Computed values

In interstitial in a-SiO₂, charge +3, Fermi level at the gap centre, ⟨lowest-energy site⟩ averaged over the simulation cells by PBEsol on r²SCAN geometries (remark: not checked against measurements; a learned potential made the glass) => formation energy in the In-rich limit (bulk In reference) 6.61 eV, solution energy relative to an isolated In atom 3.88 eV
gas-phase ion-pair formation e⁻ + InHMeCl → InHCl⁺ + CH3⁻ + e⁻ by PBE0-D3(BJ)//ωB97X-D3(BJ) (remark: not checked against measurements) => thermodynamic threshold (T = 0 K) 10.08 eV
polar Pca2₁ ZrO₂ containing Mn on 3.12% of cation sites together with compensating O-site vacancies on 1.56% of O sites, no applied stress, one quasirandom Zr₃₁MnO₆₃ supercell, lowest-energy route found for polarity inversion of 32 f.u., path unconstrained by LDA (remark: not checked against measurements) => ΔEsw (switching barrier) 24.9 meV per formula unit
the gas-phase ion-pair formation e⁻ + AlMeCl2 → AlMeCl⁺ + Cl⁻ + e⁻ by PBE0-D3(BJ)//ωB97X-D3(BJ) (remark: not checked against measurements) => thermodynamic threshold (T = 0 K) 8.48 eV